| Crystal | Symmetry | System | Theory | Remark | Result |
|---|---|---|---|---|---|
| 4H-CSi | - | pair made of a missing C atom and a P-for-Si substitution, C(k) and Si(k) sites, spin moment 0 μB in the +1 charge state and 1 μB in the 0 charge state, with the +1 state in a metastable geometry | DD-r2SCAN | - | donor level (+/0) above E_v 2.15 eV; donor level (+/0) below E_c 1.35 eV |
| GaN(10-10), with one F on each top Ga and one H on each top N | - | etch step *GaF + *NH + HCl(g) → *GaF-Cl + *NH-H (HCl splitting its H-Cl bond over GaF and NH), 0.99 nm² cell | HSE06-D3(BJ)//r2SCAN+rVV10 | not checked against measurements | reactant adsorption energy (negative if bound) -0.48 eV; relative energy of the product (separated reactants = 0) 0.95 eV |
| α-cristobalite SiO2(101) with 4.9 single silanols per nm² | - | reaction O-SiH(NMe2)2* + OH → O-SiH(NMe2)(OH)* + NMe2 (ligand's substitution by a radical; following O-H* + SiH(NMe2)3 → O-SiH(NMe2)2* + HNMe2; the grafted Si is bonded to one O of the surface), 1.63 nm² cell | HSE06-D3(BJ)//r2SCAN+rVV10 with a ωB97M-V cluster correction | not checked against measurements | net energy change from isolated reactants to isolated products -1.43 eV; reaction energy from isolated reactants to adsorbed products (before desorption) -2.15 eV; desorption energy of the gas-phase product 0.73 eV |
| amorphous In-Ga mixed oxide with a molar In-to-Ga ratio of 3:1 | - | In atom (bonded to 6 O; 3.74 Å from the defect) at interstitial H (charge -1; as H on metal; nearest metals In at 1.7 Å, In at 2.1 Å, In at 2.9 Å, Ga at 3.0 Å and In at 3.6 Å) | HSE06 on r2SCAN geometries | such values missed their lab check, which had only other elements; a learned potential made the glass; usually not the lowest form at this charge; includes a lasting rearrangement of the glass | ¹¹⁵In quadrupole coupling C_Q (eQV_zz/h) -253 MHz |
| elementary step Pt(cyclo[C(CH₂)CHCHCHCH])(ads) → Pt(ads) + cyclo[C(CH₂)CHCHCHCH](ads) on the Pt(111) surface | - | - | RPBE//rev-vdW-DF2 | this method puts whole depositions too far uphill; an adsorbate's ring lies on the surface, and has nearly left its metal | reaction energy E_rxn, non-interacting separate adsorbates 0.01 eV |
| Al₇BN₈ | Cm, monoclinic | W-for-B substitution, alloy with ordered site occupancies | DD-RSH-CAM | - | nearest-neighbour W–N distance, charge state 0 2.06 Å; displacement of W from the lattice site in charge state 0 0.27 Å; nearest-neighbour W–N distance, charge state -1 2.15 Å; displacement of W from the lattice site in charge state -1 0.28 Å; nearest-neighbour W–N distance, charge state -3 2.13 Å; displacement of W from the lattice site in charge state -3 0.27 Å |
| O atom in an interstitial position near the boundary between orthorhombic Hf₀.₅Zr₀.₅O₂(100) and amorphous Al₂O₃ | - | 0.6 Å into the orthorhombic Hf0.5Zr0.5O2 from interface 1, bonded to 1 Hf + 1 O + 1 Zr at charge 0, bonded to 2 Al + 1 Hf + 1 Zr at charge -2 | hybrid DFT (HSE06) | one site in one model; the defect moves or rebonds away from this site; its depth differs with its charge | total spin magnetization in charge state -2 0.00 μB; d(O–Al), shortest bond of the O atom, q = -2 1.999 Å; IAO partial charge on O (charge state -2) -0.85 e |
| OZn | - | K-for-Zn substitution, charge 0, spin 1/2, about Cs symmetry, nucleus: Zn with 4 O at 1.95 to 1.98 Å, 4.67 Å from the atom with the most spin, mean of 2 alike | hybrid DFT (HSE06) | - | integrated spin magnetization in the atom's Voronoi volume 0.002 electrons; atomic p spin population ρ_p (PAW sphere) 0.001 electrons; d-orbital spin population in the atom's PAW sphere 0.002 electrons |
| bare C54-TiSi2(001) | - | S atom (bonded to 2 Si and 2 Ti of the surface) of adsorbed atomic S, coverage 0.64 per nm² | PBEsol ΔSCF on r2SCAN+rVV10 geometries | not checked against measurements; the thin slab distorts; the surface is metastable, as it has a lower form | XPS chemical shift of S 2p3/2 vs. S bonded to 2 H in H₂S(g) (adsorbate-free surface work function added) -3.81 eV |
| amorphous Ga-Zn mixed oxide with a molar Ga-to-Zn ratio of 5:1 | - | O atom (bonded to 2 Ga and 1 Zn at 1.80 to 2.11 Å), no defects, quench #7 | LAK on r2SCAN geometries | such values missed their lab check; a learned potential made the glass | ¹⁷O QCC (C_Q) 4.25 MHz |
| interstitial O near the interface of SiO2 on the polar faces of 4H-SiC | - | 2.2 Å into the 4H-SiC from interface 2, the C face, (000-1), of 4H-SiC against SiO2, bonded to 3 Si at charge +2, bonded to 1 C + 2 Si at charge -2, Fermi level at the VBM of 4H-SiC, against O2 molecules | DFT (r2SCAN) | one site in one model; includes a wider rearrangement of the stack; involves a charge that breaks a bond of the interface's own; the defect moves or rebonds away from this site; its depth differs with its charge; not checked against measurements | ΔE_f, charge state +1 -1.73 eV |
| decomposition of surface-bound CH₃C(CH)OH to surface-bound CH₃C(CH)O and hydrogen adatom on Ir(100) | - | - | rev-vdW-DF2 | not checked against measurements | reaction energy E_rxn, non-interacting separate adsorbates -0.66 eV |
| SiGe (F-43m) at a substitutional Be doping level of 3.7×10²⁰ cm⁻³ (Ge-site dopant fraction x = 1.56%) | - | ordered alloy, neutral dopants in a periodic supercell, undoped r2SCAN lattice parameters, -43m site symmetry | DFT (r2SCAN) | not checked against measurements | interatomic distance from Be averaged over its first nearest neighbors (1NN) 2.220 Å; displacement Δr of Be relative to the host lattice site 0.00 Å; ⟨d_NN⟩ of the replaced atom in the pure host 2.402 Å |
| amorphous In-Zn mixed oxide with a molar In-to-Zn ratio of 2:1 | - | In atom (neighbours O at 2.08, 2.10, 2.11, 2.14 and 2.63 Å; H at 1.98 Å; nearest metal In at 3.31 Å; 1.98 Å from the defect) at an O vacancy holding two H (charge +2; as one H on metal and a hydroxyl; the missing O was bonded to 3 In and 1 Zn; nearest metals In at 2.1 Å, In at 2.1 Å, In at 2.6 Å, Zn at 2.9 Å and In at 3.2 Å) | HSE06 ΔSCF on r2SCAN geometries | not checked against measurements; a learned potential made the glass; without the cell's charged background, about 0.2 eV higher per unit of positive charge | In 3d chemical shift in binding energy, referenced to the average of all In sites in the defect-free film -0.16 eV |
| (Mg, W) co-doped SrHfO₃ perovskite (1 Mg and 1 W on Hf sites per 8 f.u.) | - | minimum-energy arrangement found, unstressed, SG P-1, axes of the pseudocubic cell labeled a ≤ b ≤ c, single domain, T = 0 K, fixed strain | r2SCAN+rVV10 with PBEsol's Born charges and ε∞ | this method missed its lab check | average total (electronic + ionic) dielectric constant 34.6; zero-frequency relative permittivity along a 38.8; static dielectric tensor component ε_bb 36.8; static dielectric constant along c 28.3 |
| aqueous conversion of [Ce(SO4)(H2O)7]²⁺ (tricapped trigonal prismatic, singlet, ligand bound by 2 sulfuryl O) to [Ce(SO4)(H2O)7]²⁺ (square antiprismatic, singlet, ligand bound by 1 sulfuryl O) | - | ligand, in any protonation state: sulfate | r2SCAN-D4/SMD//B3LYP-D4 with no outer waters | not checked against measurements | ΔG°(25 °C) 1.2 kJ mol⁻¹ |
| reaction Ru(Me-amd)2(CO)2(g) + chd(g) → Ru(s) + cyclo[CH2CH2CH2CH2CHCH](g) + 2 CH3NC(CH3)NCH2(g) + 2 CO(g) | - | Me-amd: N,N'-dimethylacetamidinate, chd: 1,3-cyclohexadiene | r2SCAN+rVV10//rev-vdW-DF2 | this method missed its lab check, putting depositions too far uphill | electronic energy of reaction 3.57 eV; reaction free energy at 200 °C with each gas at 1 bar 1.20 eV; reaction free energy at 300 °C with each gas at 1 bar 0.76 eV; reaction free energy at 400 °C with each gas at 1 bar 0.32 eV |
| HfF4(100) | - | ligand transfer F* + AlH(CH3)2 → H* + AlF(CH3)2, which hands H to a top Hf atom (originally bonded to 6 F), 1.52 nm² cell | ωB97M-V//r2SCAN+rVV10 | r2SCAN+rVV10 missed its lab check on barriers; a higher saddle may lie on the way; a lower path may exist | E(TS) − E(adsorbed state) 0.45 eV; energy of the transition state relative to the isolated reactants -1.37 eV; reverse activation barrier relative to the adsorbed products 0.31 eV; E_a,overall (largest rise from any state to a later one, incl. desorption) 2.21 eV |
| threefold-coordinated Si atom with one dangling bond and three O neighbours, near the interface between SiO₂ and Si(001) | - | 3.1 Å into the amorphous SiO2 from interface 1, total charge 0, reaction: Si• + H2O → Si-OH + H | LC-ωPBE + transition-state theory with a kT/h prefactor | one path at one site in one model; the bonds that change differ from those named; the released atom ends up bonded, not free; not checked against measurements | zero-point-corrected log10 of the reverse reaction rate in s⁻¹ at 125 °C -8.0; zero-point-corrected log10 of the reverse reaction rate in s⁻¹ at 400 °C 0.8 |
| reaction Co(CO)₄* → Co(CO)₃* + CO* on Al/Co-terminated CoAl(110) precovered with 4.4 CO per nm² | - | surface cell area 0.91 nm² | RPBE//rev-vdW-DF2 | no saddle, as the path falls straight to the products | peak energy of the proposed reaction pathway with respect to the gaseous reactant -1.43 eV |
| amorphous Ga-Zn mixed oxide with a molar Ga-to-Zn ratio of 1:5 | - | O atom (bonded to 4 Zn; 3.54 Å from the defect) at an O vacancy (charge +2; the missing O was bonded to 1 Ga and 2 Zn; nearest metals Zn at 2.2 Å, Zn at 2.3 Å, Ga at 2.7 Å, Ga at 3.1 Å and Zn at 3.3 Å) | DFT (r2SCAN) | not checked against measurements; a learned potential made the glass; includes a lasting rearrangement of the glass; without the cell's charged background, about 0.2 eV higher per unit of positive charge; with the core hole its sign may differ | O 1s XPS binding energy shift (initial-state approximation) referenced to the mean of all O sites in the defect-free film -0.39 eV; initial-state O 1s core-level binding energy shift relative to the same atom in the defect-free structure 0.17 eV |
| θ-Al₂O₃ | C2/m, monoclinic | pair made of a missing Al atom and a Hf-for-Al substitution, lowest-energy configuration for each charge state | hybrid DFT (HSE06) | the spin is unsure; the supercell may bias an open shell's anisotropy; not checked against measurements | lowest eigenvalue of the elastic dipole tensor in charge state 0 (positive for lattice expansion) -2.5 eV; intermediate principal elastic dipole component, charge 0 (sign convention: positive = expansive) 3.4 eV; highest principal component of the elastic dipole tensor, P_max (charge state 0, positive for expansion of the host) 19.6 eV |
| first transition state in the aqueous cleavage of the Si-O bond of SiF3-OHf(OH)3 (a cluster model of a silicate of Hf) by acid hydrolysis with H3O⁺ | - | 3 further explicit waters, etchant at 1 mol/L, associative path; at this point: Si-O forms and H transfer | B3LYP-D4/C-PCM | - | distance between the central Si and the leaving O 1.622 Å; modulus of the imaginary frequency ω_i 642 cm-1; length of the forming Si–O bond 1.881 Å; attack angle relative to the bond to the leaving group 89 ° |
| AlNi | Pm-3m, cubic | Cu_Ni–O_Ni pair (with O off-center), CsCl structure type, 108-site cell, separated by 4.39 Å (4.96 Å between the unrelaxed lattice sites), 1 common host neighbour(s), O with 4 Al and 1 Ni neighbours | PBEsol on rescaled r2SCAN geometries | not checked against measurements; may include binding to the vacancy beside O | E_bind (> 0 attractive, < 0 repulsive) 0.009 eV |
| amorphous In-Ga-Zn oxide (In:Ga:Zn = 3:2:1) | - | In atom (bonded to 6 O; 1.88 Å from the defect) at an O vacancy (charge +2; the missing O was bonded to 1 In and 2 Ga; nearest metals In at 1.9 Å, Ga at 2.2 Å, Ga at 2.7 Å, Ga at 3.4 Å and Ga at 3.5 Å) | LAK on r2SCAN geometries | such values missed their lab check, which had only other elements; a learned potential made the glass; includes a lasting rearrangement of the glass | ¹¹⁵In quadrupole coupling C_Q (eQV_zz/h) 185 MHz |
| gaseous SeH(iPr) | - | name: hydrido(isopropyl)selenium | binary-encounter-Bethe (BEB) theory on G0W0 levels//ωB97X-D3(BJ) | this method missed its lab check | maximum total electron-impact ionization cross section 13.8 Å² |
| CoSi2 | Fm-3m | Ir migration by the vacancy mechanism, on Co's site, paired with a vacancy of Co | RPBE on r2SCAN geometries | not checked against measurements | impurity–vacancy binding energy (positive if attractive) 0.01 eV |
| Si–N bond cleavage in Si(OH)F₂-NHSiH₃ (a silicon nitride cluster model) by HF₂⁻ with NH₄⁺ in aqueous solution | - | 3 extra explicit H2O, [preassociated etchant] = 1 M, associative alternative to the lowest-energy path found | PBE0-D3(BJ)/SMD//B3LYP-D4 | this method missed its lab check; ωB97M-V's Si-N barriers are far below those from measured etch rates | largest free energy barrier at 25 °C measured from the reactants or any preceding minimum 33.7 kJ mol⁻¹ |
| quartz-type GeO₂ | - | pair made of an Y-for-Ge substitution and a F-for-O substitution, charge -1, spin 1/2, about C1 symmetry, nucleus: Ge with 3 O at 1.77 to 1.79 Å, with the most spin | PBEsol on HSE06 geometries | this charge is never the stable one; the isotropic part lacks core polarization | isotropic ⁷³Ge hyperfine constant -573 MHz; ⁷³Ge axial hyperfine parameter b (defined by A∥ = a + 2b) -13.8 MHz |
| C | Fd-3m | Cr on C's site, in its lowest form at each charge | hybrid DFT (HSE06) | - | defect relaxation volume in charge state -1 at E_F = E_VBM 10.1 Å³; trace of the relaxation volume tensor for q = -1, E_F at the CBM 9.2 Å³; biaxial strain coefficient of the defect formation energy ((001) plane, tensile positive), lowest value over all orientations, charge state -1, Fermi energy at the valence-band edge -546 meV/%; largest (most positive) strain derivative of the formation energy among defect orientations, (001) biaxial tension, charge state -1, Fermi level at the valence band maximum -470 meV/%; strain derivative of the defect formation energy for uniaxial stress along [110] (tensile strain positive), charge state -1, E_F at the VBM, minimum over defect orientations -270 meV/%; maximum strain derivative of the defect formation energy over orientations, uniaxial tension along [110], charge state -1, Fermi level at the VBM -233 meV/% |
| beta-Ga2O3 | C2/m | Fe on Ga's site next to S on O's site, charge +2, spin 5/2, on the O site with 3 Ga at a mean 1.91 Å and the Ga site with 6 O at a mean 2.00 Å, about C1 symmetry, nucleus: O with 3 Ga at 1.88 to 2.11 Å and 1 Fe at 1.95 Å, 1.95 Å from the atom with the most spin | hybrid DFT (HSE06) | - | atomic p spin population ρ_p (PAW sphere) 0.113 electrons |
| clean Ag(111) single-crystal surface | - | ordered monolayer of the phosphonic acid C11H26NO3P (R-PO(OH)2 → RPO3H* + ½ H2, R = 11-aminoundecyl), molecules packed at 3.47 per nm², 1 to a cell | BEEF-vdW on rev-vdW-DF2 geometries | not checked against measurements | ΔE_rxn per molecule (vs uncoated surface + gas, negative if favourable) -1.48 eV; work function of the bare surface 4.68 eV |